According to rVV10, C₆H₆Se₄ (space group P2₁, monoclinic) has a bulk elastic modulus of 13 GPa. According to PBEsol, Li (space group I4/mmm, tetragonal) has a bulk elastic modulus of 14 GPa. When Li (Im-3m) is measured, the bulk modulus is 11.5 GPa (compressibility). According to vdW-DF2, chalcopyrite ZnGeAs₂ (space group I4̄2d, tetragonal) (under 0.5 GPa) has a bulk elastic modulus of 47 GPa. At the PET-MAD-S 1.6 (machine-learned potential) level, MgTi₃C (space group Pm3̄m, cubic) shows a bulk elastic modulus of 158 GPa. According to PET-MAD-S 1.6 (machine-learned potential), CaPt₂AlGa (space group P4/nmm, tetragonal) has a bulk elastic modulus of 100 GPa. According to PET-OMat-S (machine-learned potential), Sr₃AsClBr₂ (space group P4/mmm, tetragonal) has a bulk elastic modulus of 31 GPa. At the MACE-MPA-0 (machine-learned potential) level, Sn₂HgZnS₄ (space group Cm, monoclinic) shows a bulk elastic modulus of 41 GPa. At the MACE-MPA-0 (machine-learned potential) level, Cu2FeAlO4 (space group P312) shows a bulk elastic modulus of 119 GPa. At the r2SCAN level, PbSiGe2 (space group Pmm2) (on the lattice of SnSiGe2) shows a bulk elastic modulus of 71 GPa. At the MACE-MPA-0 (machine-learned potential) level, Al₃S₂ (space group R3̄m, rhombohedral) shows a bulk elastic modulus of 40 GPa. According to r2SCAN, Sr2IrPt3In4 (space group P-4m2) has a bulk elastic modulus of 92 GPa. At the LDA level, HfSSe (space group P2, monoclinic) shows a bulk elastic modulus of 25 GPa. According to SG4, NbIr₃Al₂ (space group P4/mmm, tetragonal) has a bulk elastic modulus of 265 GPa. According to MACE-MPA-0 (machine-learned potential), Y₆Ir₄AgAu (space group I4/mmm, tetragonal) has a bulk elastic modulus of 101 GPa. At the PET-OMat-S (machine-learned potential) level, LaYCo₂CSi₂ (space group Cm, monoclinic) shows a bulk elastic modulus of 95 GPa. At the PET-OMat-S (machine-learned potential) level, AuSnSb (space group F4̄3m, cubic) shows a bulk elastic modulus of 68 GPa. At the r2SCAN+D3(BJ) level, hcp Kr (space group P6₃/mmc, hexagonal) (under 1.5 GPa) shows a bulk elastic modulus of 12 GPa. Measurements on Kr (fcc, Fm-3m) at ambient pressure find a bulk modulus of 3.5 GPa (0 K, adiabatic). At the PBEsol+D3(BJ) level, ordered Mg₀.₅Cd₀.₅S (space group P4̄m2, tetragonal) shows a bulk elastic modulus of 62 GPa. According to r2SCAN, BaTaRhO6 (space group P312) has a bulk elastic modulus of 95 GPa. According to PET-OMat-S (machine-learned potential), face-centered cubic Pt has a bulk elastic modulus of 250 GPa. As measured, it has a bulk modulus of 275.3 GPa. At the r2SCAN+D3(BJ) level, C₇H₃F₂As (space group P2₁/m, monoclinic) shows a bulk elastic modulus of 8 GPa. According to r2SCAN, RuGa₂ (space group P4/mmm, tetragonal) has a bulk elastic modulus of 128 GPa. At the r2SCAN level, Nb₂MoNi (space group Fm3̄m, cubic) (remark: doubtful: the cells may be in different spin or electronic states, so their differences needn't come from the stated change) shows a bulk elastic modulus of 208 GPa. According to PBEsol, HfMn₂Zn₃ (space group P4/mmm, tetragonal) (keeping the HfTi₂Zn₃ lattice) has a bulk elastic modulus of 76 GPa.